Calculated properties

| Formula | Symmetry | Case | Theory | Remark | Result |
|---|---|---|---|---|---|
| 4H-carborundum | - | iron-for-carbon substitution, 4H, C k site, charge state +2, 2 unpaired electrons, off-site Fe, free-carrier scattering neglected, defect concentration 1×10²⁰ cm⁻³, directionally averaged | r2SCAN + T-matrix and Boltzmann transport | this method missed its lab check on dopants that give free carriers; the defect's scattering is probably a little low; leaves out scattering by the defect's spin or reorientation; may not be converged in the phonon mesh | lattice thermal conductivity at 300 K with defect scattering from force-constant changes only 211 W/m·K |
| ZnInGaO4 | R3m | Mg on Ga's site, ordered model, charge -1, no free-carrier scattering, 1e20 defects/cm³, averaged over directions | HSE06 (partly with r2SCAN force constants) + T-matrix and Boltzmann transport | the same calculation in r2SCAN missed its lab check on dopants that give free carriers; the defect's scattering is probably a little low; the real, disordered material conducts heat much less well | lattice thermal conductivity at 300 K with a boundary scattering length of 20 nm 5.61 W/m·K; lattice thermal conductivity at 300 K with a boundary scattering length of 100 nm 10.2 W/m·K; lattice thermal conductivity at 300 K with a boundary scattering length of 1000 nm 17.4 W/m·K |
| wurtzite GaN | P63mc | S on N's site, charge +1, no free-carrier scattering, 1e20 defects/cm³, averaged over directions | r2SCAN + T-matrix and Boltzmann transport | this method missed its lab check on dopants that give free carriers; the defect's scattering is probably a little low | lattice thermal conductivity at 300 K with defect scattering from force-constant changes only 168 W/m·K |
| BN (boron nitride) | F-43m, #216 | copper-for-boron substitution, charge -2, defect conc. 1E20 cm-3, w/o free-carrier scattering | PBEsol (partly with r2SCAN force constants) + T-matrix and Boltzmann transport | the same calculation in r2SCAN missed its lab check on dopants that give free carriers; the defect's scattering is probably a little low; from a small supercell, whose images affect the defect strongly | lattice thermal conductivity at 300 K with a boundary scattering length of 20 nm 55.5 W/m·K; lattice thermal conductivity at 300 K with a boundary scattering length of 100 nm 132 W/m·K; lattice thermal conductivity at 300 K with a boundary scattering length of 1000 nm 224 W/m·K |
| C | Fd-3m | Ti on C's site, neutral | PBEsol (partly with r2SCAN force constants) + T-matrix and Boltzmann transport | the same calculation in r2SCAN missed its lab check; from a small supercell, whose images affect the defect strongly | phononic thermal conductivity at 300 K with 1 × 10¹⁷ defects per cubic centimeter 2290 W/m·K; lattice thermal conductivity (LTC) with 1 × 10^18 defects/cm^3 at T = 300 K 2130 W/m·K; κL at 300 K with 1 × 10¹⁹ defects/cm³ 1440 W/m·K; lattice contribution to the thermal conductivity at 300 K with 1 × 10²⁰ defects per cm³ 563 W/m·K |
| alpha-aluminum(III) oxide | R-3c, #167 | gold-for-aluminum substitution, defects of charge +2, no scattering by free electrons or holes, mean over crystal directions | PBEsol (partly with r2SCAN force constants) + T-matrix and Boltzmann transport | the same calculation in r2SCAN missed its lab check on dopants that give free carriers; the defect's scattering is probably a little low; may not be converged in the phonon mesh | phononic thermal conductivity at 300 K with 1 × 10¹⁷ defects per cubic centimeter 36.4 W/m·K; lattice thermal conductivity (LTC) with 1 × 10^18 defects/cm^3 at T = 300 K 36.1 W/m·K; κL at 300 K with 1 × 10¹⁹ defects/cm³ 33.6 W/m·K; lattice contribution to the thermal conductivity at 300 K with 1 × 10²⁰ defects per cm³ 23.3 W/m·K; lattice thermal conductivity κL (300 K, 1e21 defects/cm³) 9.68 W/m·K |
| beta-gallium sesquioxide | - | niobium-for-gallium substitution, octahedral Ga site, +2 charge state, free-carrier scattering neglected, defect concentration 1×10²⁰ cm⁻³, directionally averaged | PBEsol (partly with r2SCAN force constants) + T-matrix and Boltzmann transport | the same calculation in r2SCAN missed its lab check on dopants that give free carriers; the defect's scattering is probably a little low | lattice thermal conductivity at 300 K with a boundary scattering length of 20 nm 4.94 W/m·K; lattice thermal conductivity at 300 K with a boundary scattering length of 100 nm 7.56 W/m·K; lattice thermal conductivity at 300 K with a boundary scattering length of 1000 nm 11.2 W/m·K |
| ZB gallium monoarsenide | - | copper-for-gallium substitution, charge -2, defect conc. 1E20 cm-3, w/o free-carrier scattering | r2SCAN + T-matrix and Boltzmann transport | this method missed its lab check on dopants that give free carriers; the change in the bonds probably reaches beyond the atoms calculated | lattice thermal conductivity κL at 300 K in the mass-only approximation for defect scattering 42.4 W/m·K |
| diamond cubic elemental silicon | Fd-3m, #227 | substitutional niobium dopant, charge state +1, off-center Nb, free-carrier scattering neglected | r2SCAN + T-matrix and Boltzmann transport | this method missed its lab check on dopants that give free carriers | phononic thermal conductivity at 300 K with 1 × 10¹⁷ defects per cubic centimeter 164 W/m·K; lattice thermal conductivity (LTC) with 1 × 10^18 defects/cm^3 at T = 300 K 158 W/m·K; κL at 300 K with 1 × 10¹⁹ defects/cm³ 127 W/m·K; lattice contribution to the thermal conductivity at 300 K with 1 × 10²⁰ defects per cm³ 64.6 W/m·K |
| zinc-blende GaP | F-43m | N on P's site, neutral, 1e20 defects/cm³ | r2SCAN + T-matrix and Boltzmann transport | this method missed its lab check | lattice thermal conductivity κL at 300 K in the mass-only approximation for defect scattering 98.6 W/m·K; lattice thermal conductivity at 300 K with defect scattering from force-constant changes only 80.2 W/m·K |
| MgO (magnesium monoxide) | Fm-3m, #225 | phosphorus in an interstitial position, +3 charge state, excluding phonon scattering by free carriers | HSE06 (partly with r2SCAN force constants) + T-matrix and Boltzmann transport | the same calculation in r2SCAN missed its lab check on dopants that give free carriers; the defect's scattering is probably a little low | phononic thermal conductivity at 300 K with 1 × 10¹⁷ defects per cubic centimeter 54.8 W/m·K; lattice thermal conductivity (LTC) with 1 × 10^18 defects/cm^3 at T = 300 K 54.3 W/m·K; κL at 300 K with 1 × 10¹⁹ defects/cm³ 49.7 W/m·K; lattice contribution to the thermal conductivity at 300 K with 1 × 10²⁰ defects per cm³ 30.7 W/m·K; lattice thermal conductivity κL (300 K, 1e21 defects/cm³) 11.7 W/m·K |
| bixbyite In2O3 | Ia-3 | S on O's site, neutral, 1e20 defects/cm³ | PBEsol (partly with r2SCAN force constants) + T-matrix and Boltzmann transport | the same calculation in r2SCAN missed its lab check | lattice thermal conductivity at 300 K with a boundary scattering length of 20 nm 3.34 W/m·K; lattice thermal conductivity at 300 K with a boundary scattering length of 100 nm 5.45 W/m·K; lattice thermal conductivity at 300 K with a boundary scattering length of 1000 nm 9.12 W/m·K |
| w-aluminium nitride | - | strontium-for-aluminum substitution, -1 charge state, 1 × 10²⁰ defects per cm³, excluding scattering by free carriers, isotropic average | HSE06 (partly with r2SCAN force constants) + T-matrix and Boltzmann transport | the same calculation in r2SCAN missed its lab check on dopants that give free carriers | lattice thermal conductivity κL at 300 K in the mass-only approximation for defect scattering 165 W/m·K |
| diamond-cubic germanium | - | aluminum in an interstitial position, charge +1, defect conc. 1E20 cm-3, w/o free-carrier scattering | HSE06 (partly with r2SCAN force constants) + T-matrix and Boltzmann transport | the same calculation in r2SCAN missed its lab check on dopants that give free carriers; from a small supercell, whose images affect the defect strongly | lattice thermal conductivity at 300 K with a boundary scattering length of 20 nm 6.53 W/m·K; lattice thermal conductivity at 300 K with a boundary scattering length of 100 nm 12.7 W/m·K; lattice thermal conductivity at 300 K with a boundary scattering length of 1000 nm 23.3 W/m·K |
| zinc-blende AlP | F-43m | F on P's site, neutral, F relaxed off the site, like an interstitial beside a vacancy | r2SCAN + T-matrix and Boltzmann transport | this method missed its lab check | phononic thermal conductivity at 300 K with 1 × 10¹⁷ defects per cubic centimeter 106 W/m·K; lattice thermal conductivity (LTC) with 1 × 10^18 defects/cm^3 at T = 300 K 103 W/m·K; κL at 300 K with 1 × 10¹⁹ defects/cm³ 86.4 W/m·K; lattice contribution to the thermal conductivity at 300 K with 1 × 10²⁰ defects per cm³ 42.9 W/m·K; lattice thermal conductivity κL (300 K, 1e21 defects/cm³) 15.4 W/m·K |
| zincblende GeSi | - | ordered structure model | PBEsol (partly with r2SCAN force constants) + Boltzmann transport (3- and 4-phonon and isotope scattering) | not checked against measurements; the real, disordered material conducts heat much less well | lattice thermal conductivity at 300 K with a boundary scattering length of 20 nm 9.67 W/m·K; lattice thermal conductivity at 300 K with a boundary scattering length of 100 nm 26.0 W/m·K; lattice thermal conductivity at 300 K with a boundary scattering length of 1000 nm 61.0 W/m·K |